First-principles data

We ran r2SCAN on a 2D form of Mo2SeTe3 and found that its N(E) within ~0.4 eV of EF is 0.245 states/eV per atom.